Calculated properties

InTaS2 (P-6m2) by DFT (r2SCAN) -> formation energy -1.01 eV per atom
MgLaCsTe3 (Cmcm), element: Cs by a learned potential, harmonic, on a structure that the potential relaxed and DFT didn't -> lowest optical phonon at Γ (negative if imaginary) by a learned potential 21 cm⁻¹, highest phonon at Γ without the LO shift by a learned potential 286 cm⁻¹, lowest phonon among the waves that double the cell (negative if imaginary) by a learned potential 7 cm⁻¹, most imaginary phonon (negative, or 0 if there is none) by a learned potential 0 cm⁻¹, top of the phonon spectrum by a learned potential 288 cm⁻¹, mean phonon frequency by a learned potential 108 cm⁻¹
ThBeN2 (I-42d) by r2SCAN+rVV10 -> hole mass in the heaviest direction 2.15 mₑ, holes' distance to the next band at their edge 0.30 eV, electrons' least distance to the next band, among the states near their edge 0.73 eV, holes' least distance to the next band, among the states near their edge 0.23 eV, distance from the electrons' edge to the other spin's 0.00 eV, distance from the holes' edge to the other spin's 0.00 eV
Os3ReCa2 (P6_3/mmc) by DFT (r2SCAN) (remark: the magnetic order is undecided) -> largest atomic moment 0.22 μB, magnetisation 0.08 T, size of the spin polarisation at Fermi level 13 %, lead of parallel spins over the best other order 1.8 meV per magnetic atom